## elementary step *Al(CH₃)₃ + *WF₆ → *Al(CH₃)₃F + *WF₅ on the W(110) surface
optB88-vdW//rev-vdW-DF2 results
remark: this method puts whole depositions too far uphill; an adsorbed state has a lower form, perhaps behind a barrier; a pose with a barely broken bond is lower
surface reaction energy ΔE, each adsorbate in its own cell: -1.77 eV